With r2SCAN, we obtain for BiSc2TaO8 (Cmmm) a splitting of the top two valence bands of 0.49 eV. Calculations on MgHg3Te4 (I-42m) with r2SCAN+rVV10 yield a splitting of the top two valence bands of 0.00 eV. With r2SCAN+rVV10, we obtain for C12H20N10O6Zn (P-1) a splitting of the top two valence bands of 0.06 eV. Calculations on K2TlScCl6 (R3) with r2SCAN+rVV10 yield a splitting of the top two valence bands of 0.82 eV. Calculations on Rh(SO4)F (P-1) with r2SCAN yield a splitting of the top two valence bands of 0.05 eV. Calculations on Ba2MgSe3 (Pnma) with r2SCAN+rVV10 yield a splitting of the top two valence bands of 0.00 eV. Calculations on CeNF (P4/nmm) with r2SCAN yield a splitting of the top two valence bands of 0.81 eV. With r2SCAN+rVV10, we obtain for BaSn3S6 (P2_1/m) a splitting of the top two valence bands of 0.00 eV. With r2SCAN+rVV10, we obtain for C14H19NO2 (P2_1) a splitting of the top two valence bands of 0.00 eV. Calculations on Ti2SnO6 (P-31m) with r2SCAN yield a splitting of the top two valence bands of 0.35 eV. Calculations on RbTlSe (P3m1) with r2SCAN+rVV10 yield a splitting of the top two valence bands of 0.60 eV. With r2SCAN+rVV10, we obtain for FrAt2 (C2/m) a splitting of the top two valence bands of 0.64 eV. With r2SCAN, we obtain for Rb2Se2O7 (C2/c) a splitting of the top two valence bands of 0.00 eV. With r2SCAN+rVV10, we obtain for Cs4HTeBr (I4mm) a splitting of the top two valence bands of 0.00 eV. Calculations on ordered Ba0.5Ca0.5Te (Pmmn) with r2SCAN+rVV10 yield a splitting of the top two valence bands of 0.00 eV. With r2SCAN, we obtain for NaBe2InF8 (C2/m) a splitting of the top two valence bands of 0.33 eV. With r2SCAN+rVV10, we obtain for RbLiMgBr4 (P2_1/m) a splitting of the top two valence bands of 0.20 eV. With r2SCAN+rVV10, we obtain for Ca4SiBr4 (C2/m) a splitting of the top two valence bands of 0.94 eV. With r2SCAN, we obtain for LaCu4In (F-43m) a splitting of the top two valence bands of 1.46 eV. With r2SCAN, we obtain for cuspidine-type Sr4Si2O7F2 a splitting of the top two valence bands of 0.00 eV. Calculations on AlPSe4 (I222) with r2SCAN+rVV10 yield a splitting of the top two valence bands of 0.68 eV. Calculations on CsBe4(BO3)3 (Pnma) with r2SCAN yield a splitting of the top two valence bands of 0.00 eV. Calculations on Sr3MgPtO6 (R-3c) with r2SCAN yield a splitting of the top two valence bands of 0.10 eV. Calculations on Er2S3 (P2_1/m) with r2SCAN yield a splitting of the top two valence bands of 0.36 eV. Calculations on Pb3O2Br2 (Pnma) with r2SCAN+rVV10 yield a splitting of the top two valence bands of 0.00 eV. Calculations on HgAu2F8 (P4/mcc) with r2SCAN yield a splitting of the top two valence bands of 0.00 eV. Calculations on C17H13NO4Ti (P21) with r2SCAN+rVV10 yield a splitting of the top two valence bands of 0.00 eV. Calculations on HfAs8O18 (C2/c) with r2SCAN yield a splitting of the top two valence bands of 0.00 eV. With r2SCAN+rVV10, we obtain for CsRbNa2Cl4 (P2/m) a splitting of the top two valence bands of 0.05 eV. Calculations on C15H15F3N2O2S (P-1) with r2SCAN+rVV10 yield a splitting of the top two valence bands of 0.05 eV. With r2SCAN+rVV10, we obtain for Sr3O2I2 (C2/m) a splitting of the top two valence bands of 0.30 eV. With r2SCAN, we obtain for Cs2KAlH6 (Fm-3m) a splitting of the top two valence bands of 0.00 eV.